DFT results

HSE06 predicts that P2 Sr1 Zn2 (I4/mmm, #139) has an E_f of -0.70 eV/atom.
r²SCAN-L gives ordered Hf0.5Ti0.5SeTe (P3m1, #156) a theoretical energy band gap of 0.00 eV.